Task: estimate the DFT-PBEsol result for Co4PdFe [Cm].
Answer: mean distance from the Fe site to its 12 nearest neighbours 2.509 Å